Simulation summary

When orthorhombic Y1 Zn2 (Imma) is calculated with derived from the RPA on formation and cohesion (on PBEsol's orbitals), the formation energy of a compound per Zn atom by the RPA is -0.66 eV.